| compound | space group | system | theory | remark | ⁵⁹Co isotropic hyperfine parameter a [MHz] | ⁵⁹Co anisotropic HFCC T (A_∥ = a_iso + 2T) [MHz] |
|---|---|---|---|---|---|---|
| monoclinic ZrO2 | No. 14 | substitutional Co impurity at the Zr site (CoZr), charge -2, spin 3/2, about C1 symmetry, nucleus: Co with 6 O at 2.06 to 2.32 Å, part of the defect and with the most spin | HSE06 | transition-metal guests' couplings missed their lab check; the orbital term is left out, and may be large | -175 | 15.5 |